rhombohedral HfOHI (R-3m, no. 166) by HSE06+D3(BJ) -> lowest optical phonon frequency at Γ (imaginary shown as negative) 58.91 cm-1
monoclinic Ti2NbMo5 (C2/m, no. 12) by HSE06 -> calculated band gap 0.00 eV